DFT results

Task: estimate the rVV10 result for a nanosheet of Ga$_4$S$_2$SeTe (Pm, no. 6) (1-layer-thick film).
Answer: cleavage energy E<sub>cl</sub> 0.3 J/m2

Task: estimate the HSE result for a neutral P vacancy (3-fold site) in La2Ni3P4 (P-4m2) (36-atom cell, from the pure elements) (remark: doubtful: it includes the strain energy of another functional's geometry).
Answer: energy of formation 2.0 eV

Q: What does DFT-LDA give for a substitutional Re impurity at the Ta site (14-fold site) in tetragonal Ta<sub>2</sub>Se (P4/nmm) (1/16 substitution)?
A: The DOS within ~0.4 eV of E<sub>F</sub> is 0.619 states/eV per atom.

Q: What does r²SCAN give for orthorhombic K<sub>2</sub>TeI<sub>3</sub>Br (Fmm2)?
A: The aggregate shear-wave velocity V<sub>S</sub> is 1.140 km/s and the elastic-constant Debye temperature T<sub>D</sub> is 108.4 K.